{"compound": "hexagonal BIr", "space_group": "P-6m2", "method": "r2SCAN", "imaginary part of the interband dielectric function at 0.5 eV": 57, "imaginary part of the interband dielectric function at 0.75 eV": 42, "imaginary part of the interband dielectric function at 1 eV": 29, "imaginary part of the interband dielectric function at 1.25 eV": 22, "imaginary part of the interband dielectric function at 1.5 eV": 19, "imaginary part of the interband dielectric function at 2 eV": 20}
{"compound": "Y3Ir7Zn2", "space_group": "R-3m", "method": "r2SCAN", "imaginary part of the interband dielectric function at 0.5 eV": 91, "imaginary part of the interband dielectric function at 0.75 eV": 56, "imaginary part of the interband dielectric function at 1 eV": 54, "imaginary part of the interband dielectric function at 1.25 eV": 45, "imaginary part of the interband dielectric function at 1.5 eV": 43, "imaginary part of the interband dielectric function at 2 eV": 27}
{"compound": "hexagonal Ca2Cu6Sr", "space_group": "P6/mmm", "method": "r2SCAN", "imaginary part of the interband dielectric function at 3 eV": 8.3, "imaginary part of the interband dielectric function at 5 eV": 3.3}
{"compound": "B20 NiSi", "space_group": "P213", "method": "r2SCAN", "imaginary part of the interband dielectric function at 0.5 eV": 76, "imaginary part of the interband dielectric function at 0.75 eV": 42, "imaginary part of the interband dielectric function at 1 eV": 40, "imaginary part of the interband dielectric function at 1.25 eV": 39, "imaginary part of the interband dielectric function at 1.5 eV": 39, "imaginary part of the interband dielectric function at 2 eV": 21}
{"compound": "tetragonal AuMg6Sn", "space_group": "P4/mmm", "method": "r2SCAN", "imaginary part of the interband dielectric function at 0.5 eV": 106, "imaginary part of the interband dielectric function at 0.75 eV": 40, "imaginary part of the interband dielectric function at 1 eV": 27, "imaginary part of the interband dielectric function at 1.25 eV": 38, "imaginary part of the interband dielectric function at 1.5 eV": 34, "imaginary part of the interband dielectric function at 2 eV": 20}
{"compound": "monoclinic GeSnSr2", "space_group": "P2_1/m", "method": "r2SCAN", "imaginary part of the interband dielectric function at 3 eV": 14, "imaginary part of the interband dielectric function at 5 eV": 5.3}
{"compound": "tetragonal Ge4Pd5Rh4", "space_group": "I4/m", "method": "r2SCAN", "imaginary part of the interband dielectric function at 3 eV": 14, "imaginary part of the interband dielectric function at 5 eV": 7.7}
{"compound": "Hf2Pt9Au", "space_group": "P4/mmm", "method": "r2SCAN", "imaginary part of the interband dielectric function at 3 eV": 16, "imaginary part of the interband dielectric function at 5 eV": 10}
{"compound": "tetragonal AsGe2Nb5", "space_group": "I4/mcm", "method": "r2SCAN", "imaginary part of the interband dielectric function at 3 eV": 16, "imaginary part of the interband dielectric function at 5 eV": 12}
{"compound": "orthorhombic C4Fe5Y2", "space_group": "Fmmm", "method": "r2SCAN", "imaginary part of the interband dielectric function at 0.5 eV": 41, "imaginary part of the interband dielectric function at 0.75 eV": 32, "imaginary part of the interband dielectric function at 1 eV": 25, "imaginary part of the interband dielectric function at 1.25 eV": 22, "imaginary part of the interband dielectric function at 1.5 eV": 21, "imaginary part of the interband dielectric function at 2 eV": 20}
{"compound": "monoclinic Au5Zn", "space_group": "C2/m", "method": "r2SCAN", "imaginary part of the interband dielectric function at 3 eV": 8.4, "imaginary part of the interband dielectric function at 5 eV": 4.6}
{"compound": "tetragonal BaMg2NiZn", "space_group": "P4/mmm", "method": "r2SCAN", "imaginary part of the interband dielectric function at 3 eV": 14, "imaginary part of the interband dielectric function at 5 eV": 4.4}
{"compound": "tetragonal MgSr5Zn4", "space_group": "P4/mmm", "method": "r2SCAN", "imaginary part of the interband dielectric function at 3 eV": 4.2, "imaginary part of the interband dielectric function at 5 eV": 3.7}
{"compound": "monoclinic AlAu3CaIn", "space_group": "C2/c", "method": "r2SCAN", "imaginary part of the interband dielectric function at 0.5 eV": 97, "imaginary part of the interband dielectric function at 0.75 eV": 69, "imaginary part of the interband dielectric function at 1 eV": 48, "imaginary part of the interband dielectric function at 1.25 eV": 40, "imaginary part of the interband dielectric function at 1.5 eV": 30, "imaginary part of the interband dielectric function at 2 eV": 18}
{"compound": "rhombohedral AuGa4Pd3", "space_group": "R3", "method": "r2SCAN", "imaginary part of the interband dielectric function at 0.5 eV": 16, "imaginary part of the interband dielectric function at 0.75 eV": 22, "imaginary part of the interband dielectric function at 1 eV": 25, "imaginary part of the interband dielectric function at 1.25 eV": 23, "imaginary part of the interband dielectric function at 1.5 eV": 28, "imaginary part of the interband dielectric function at 2 eV": 33}
{"compound": "tetragonal CaGe2PtZn", "space_group": "I-4m2", "method": "r2SCAN", "imaginary part of the interband dielectric function at 3 eV": 17, "imaginary part of the interband dielectric function at 5 eV": 7.2}
{"compound": "tetragonal CuSb5Ti10", "space_group": "I422", "method": "r2SCAN", "imaginary part of the interband dielectric function at 3 eV": 14, "imaginary part of the interband dielectric function at 5 eV": 9.8}
{"compound": "La2Pd4InSn", "space_group": "P-3m1", "method": "r2SCAN", "imaginary part of the interband dielectric function at 3 eV": 9.9, "imaginary part of the interband dielectric function at 5 eV": 7.9}
{"compound": "tetragonal Hf2MgNb", "space_group": "P4/mmm", "method": "r2SCAN", "imaginary part of the interband dielectric function at 0.5 eV": 54, "imaginary part of the interband dielectric function at 0.75 eV": 30, "imaginary part of the interband dielectric function at 1 eV": 29, "imaginary part of the interband dielectric function at 1.25 eV": 24, "imaginary part of the interband dielectric function at 1.5 eV": 23, "imaginary part of the interband dielectric function at 2 eV": 17}
{"compound": "tetragonal Ru2V2Y", "space_group": "I4/mmm", "method": "r2SCAN", "imaginary part of the interband dielectric function at 0.5 eV": 102, "imaginary part of the interband dielectric function at 0.75 eV": 47, "imaginary part of the interband dielectric function at 1 eV": 28, "imaginary part of the interband dielectric function at 1.25 eV": 25, "imaginary part of the interband dielectric function at 1.5 eV": 24, "imaginary part of the interband dielectric function at 2 eV": 19}
{"compound": "tetragonal B2GeMg2Rh5", "space_group": "P4/mbm", "method": "r2SCAN", "imaginary part of the interband dielectric function at 0.5 eV": 47, "imaginary part of the interband dielectric function at 0.75 eV": 45, "imaginary part of the interband dielectric function at 1 eV": 29, "imaginary part of the interband dielectric function at 1.25 eV": 24, "imaginary part of the interband dielectric function at 1.5 eV": 20, "imaginary part of the interband dielectric function at 2 eV": 17}
{"compound": "cubic BiIrMg", "space_group": "F-43m", "method": "r2SCAN", "imaginary part of the interband dielectric function at 3 eV": 9.2, "imaginary part of the interband dielectric function at 5 eV": 4.8}
{"compound": "orthorhombic Ge2Lu", "space_group": "Cmcm", "method": "r2SCAN", "imaginary part of the interband dielectric function at 0.5 eV": 68, "imaginary part of the interband dielectric function at 0.75 eV": 42, "imaginary part of the interband dielectric function at 1 eV": 23, "imaginary part of the interband dielectric function at 1.25 eV": 23, "imaginary part of the interband dielectric function at 1.5 eV": 23, "imaginary part of the interband dielectric function at 2 eV": 14}
{"compound": "orthorhombic CaGa2La", "space_group": "Amm2", "method": "r2SCAN", "imaginary part of the interband dielectric function at 0.5 eV": 32, "imaginary part of the interband dielectric function at 0.75 eV": 26, "imaginary part of the interband dielectric function at 1 eV": 18, "imaginary part of the interband dielectric function at 1.25 eV": 25, "imaginary part of the interband dielectric function at 1.5 eV": 23, "imaginary part of the interband dielectric function at 2 eV": 19}